DFT results

At the r2SCAN level, CaAgAl4Ge2 in R-3m, no. 166 shows an enthalpy of formation of -0.30 eV/atom. According to r2SCAN, ScIrCoSi in F-43m has a bulk modulus B_0 of 192 GPa.